Computed values

C in Fd-3m, N on C's site next to Si on C's site, charge 0, Cs symmetry, atom: the defect's N, with 2 C and 1 Si as neighbours
functional: RPBE at r2SCAN's lattice
Einstein frequency along the stiffest axis (all other atoms fixed): 1056 cm^-1

w-AlN, complex of a magnesium substitutional on aluminum and a silicon substitutional on aluminum (Mg_Al–Si_Al), charge +1, C1 symmetry, atom: the defect's Si, with 4 N as neighbours
functional: RPBE at r2SCAN's lattice
Einstein frequency along the stiffest axis (all other atoms fixed): 578 cm^-1